First-principles data

amorphous InGaZnO4, Zn atom (neighbours O at 1.90, 1.96 and 2.10 Å; H at 1.72 Å; nearest metal Zn at 2.94 Å; 1.72 Å from the defect) at an O vacancy holding one H (charge -1; as H on metal; the missing O was bonded to 3 In and 1 Zn; nearest metals In at 2.1 Å, Zn at 2.3 Å, In at 2.5 Å, In at 2.8 Å and Ga at 3.0 Å) by LAK ΔSCF on r2SCAN geometries (remark: not checked against measurements; a learned potential made the glass; it may ionize in a larger cell; metals trap two of the electrons, and in HSE06 such forms are almost never as stable as charge +1; includes a lasting rearrangement of the glass; without the cell's charged background, about 0.2 eV higher per unit of positive charge) → Zn 2p BE shift vs. mean Zn BE of the defect-free film 0.24 eV